First-principles data

| Crystal | Symmetry | Case | Functional | Remark | Result |
|---|---|---|---|---|---|
| Pd5Ag7Sn3Sb | Pm, No. 6 | Zn-for-Ag substitution (site 6 of 7), 1/14 substitution | MACE-MPA-0 (machine-learned potential) | - | substitution energy -0.3 eV |
| MgCd2S3 | Cm, No. 8 | neutral Cd monovacancy (site 4 of 4), vs. pure elements, 36 atoms/cell | r²SCAN | - | formation energy 4.8 eV |
| HfZrS3Te | P-3m1, No. 164 | - | r²SCAN | - | density of states within about 0.4 eV of the Fermi level 0.252 states/eV per atom |
| Ta2Nb6AsP7 | Pm | neutral Ta-on-Nb antisite (site 2 of 6), 32-atom cell, from the pure elements | optB86b-vdW | doubtful: it includes the strain energy of another functional's geometry | formation energy 0.2 eV |
| SrPdAuAsSb | P4/nmm, No. 129 | - | r²SCAN | - | volume 23 Å³ per atom |
| ordered GaAs0.6Sb0.4 | I-4m2, No. 119 | (100) slab, film 8.3 angstroms in thickness | HSE | - | ionization energy 5.0 eV |
| Fe4Pt4Ni | I4/mmm, No. 139 | (100) slab, film 16.1 angstroms in thickness | BEEF-vdW | - | work function 5.0 eV |
| YRh4Ga2Al | R-3m, No. 166 | - | MACE-MPA-0 (machine-learned potential) | - | shear modulus (Hill average) 51.72 GPa; Young's modulus (Hill average) 139.9 GPa; elastic constant C11 248.0 GPa; elastic constant C12 129.2 GPa; elastic constant C13 125.9 GPa; elastic constant C33 184.2 GPa |
| CsYMnBr6 | P312, No. 149 | - | r²SCAN | - | largest spin moment on one atom 4.622 μB |
| Sc4GeAs2Se | P2/m, No. 10 | Ti-for-Sc substitution (next to 3 As, 1 Ge and 2 Se), with 6.25% titanium | HSE12s | - | density of states within about 0.4 eV of the Fermi level 0.172 states/eV per atom |
| Sc2Ir5B2Si | P4/mbm, No. 127 | neutral B monovacancy, cell size N_atoms = 40 | MVS | - | density of states within about 0.4 eV of the Fermi level 0.201 states/eV per atom |
| Pt5Cu7 | C2/m | - | BEEF-vdW | - | density of states within about 0.4 eV of the Fermi level 0.627 states/eV per atom |
| MgIn2GeN4 | I-42m, No. 121 | Cu-for-Mg substitution, 1/5 substitution | DD-r²SCANH | - | calculated widest gap near the Fermi level 2.118 eV; calculated gap between filled and empty levels 2.118 eV; net spin moment of the cell 1 μB; largest spin moment on one atom 0.654 μB |
| K2Li2SeTe | P4mm | neutral Se-on-Te antisite, 48-atom cell | HSE | - | mean outward shift of the defect site's first shell of neighbours -0.104 Å; largest shift of a host atom 0.105 Å |
| AlGa3P2As2 | P-1, No. 2 | - | HSE | - | volume 22 Å³ per atom |
| Mn2Ni2Co | Cm, No. 8 | - | GGA-PBEsol | - | volume 10 Å³ per atom |
| niobium monoxide (NbO) | Pm-3m, No. 221 | Li-for-Nb substitution, with 8.33% lithium | MN12-L | - | density of states within about 0.4 eV of the Fermi level 0.328 states/eV per atom |
| Zr2Ti2C3 | C2/m, No. 12 | (010) slab, film 8.1 angstroms in thickness | GGA-PBEsol | - | density of states within about 0.2 eV of the Fermi level 0.687 states/eV per atom |
| CaMnSb2 | P4/nmm, No. 129 | (100) slab, film 4.3 angstroms in thickness | GGA-PBEsol | not the ground state | surface energy 0.7 J/m² |
| Zr3Ni4Bi2Sb2 | I-42m, No. 121 | - | HSE | - | formation energy -0.7 eV per atom |
| Ti2Sn3S8Se2 | P3m1 | - | r²SCAN+D3(BJ) | - | lattice constant a 3.604 Å; lattice constant c 29.56 Å |
| Fe3B4 | Immm, No. 71 | (010) slab, film 4.4 angstroms in thickness | GAM | doubtful: it includes the strain energy of another functional's geometry | surface energy 3.4 J/m² |
| ScAgP2Se6 | P-31c, No. 163 | ultrathin sheet, number of layers: 2 | r²SCAN+D3(BJ)-ATM | - | calculated band gap 1.9 eV |
| LaCu4Ga6 | P-6m2 | neutral Ga vacancy (12-fold site), 33-atom cell, from the pure elements | r²SCAN | - | formation energy 0.6 eV |